Calculated properties

Within GGA-PBEsol, Pt3SSe4Te (space group Cm) is found to have a formation energy per atom of -0.40 eV per atom.
In<sub>3</sub>ScN<sub>4</sub> (space group Pm) was studied in PET-OMat-S (machine-learned potential), where its formation energy per atom equals -0.39 eV per atom.